Calculated properties

crystal & system & theory & remark & result \\
\hline
a-In-Zn-O (cation ratio In:Zn = 1:1) & O atom (bonded to 3 In and 1 Zn; 3.48 Å from the defect) at interstitial H (charge +1; as a hydroxyl; nearest metals Zn at 2.4 Å, Zn at 2.6 Å, In at 2.6 Å, In at 2.8 Å and In at 3.0 Å) & DFT (r2SCAN) & such values missed their lab check; a learned potential made the glass & NQCC C_Q for ¹⁷O 2.38 MHz; asymmetry parameter of the nuclear quadrupole interaction 0.78 \\
amorphous indium gallium zinc oxide with an atomic ratio of In:Ga:Zn = 1:1:2 & O atom (bonded to 2 In and 1 Ga; 3.74 Å from the defect) at interstitial H (charge -1; as H on metal; nearest metals Zn at 1.7 Å, Zn at 1.8 Å, Ga at 2.2 Å, Zn at 2.9 Å and Zn at 3.1 Å) & LAK on r²SCAN geometries & such values missed their lab check; a learned potential made the glass; usually not the lowest form at this charge; includes a lasting rearrangement of the glass & NQCC C_Q for ¹⁷O 4.06 MHz \\